First-principles data

r2SCAN + SOC gives Zr2Co2Ga (Immm) a Zr orbital magnetic moment (spin quantization axis along b) of -0.012 μ_B and a m_orb(Zr) for M ∥ a of -0.010 μ_B.
r2SCAN with HSE06 band edges gives europium on the zinc site (Eu_Zn) in zinc silicate-III (#62) (defect formation energy minimized over growth conditions) a ΔH_f (E_F = E_VBM + E_g/2) of 0.81 eV.
r2SCAN+rVV10 with HSE06 band edges predicts that manganese on the calcium site (Mn_Ca) in ordered Sr0.5Ca0.5Se (#129) (defect formation energy minimized over growth conditions) has a ΔE_f(q = +2) with the Fermi energy at the VBM of 0.47 eV, a ΔE_f(q = +1) with the Fermi energy at the VBM of 0.34 eV and a ΔE_f(q = 0) with the Fermi energy at the VBM of 0.65 eV.
r2SCAN predicts that La2IrPt3Ge4 (#115) has a principal EFG component V_zz at the Ir site of -13.0 ×10²¹ V/m² and an Ir-site field-gradient asymmetry parameter of 0.00.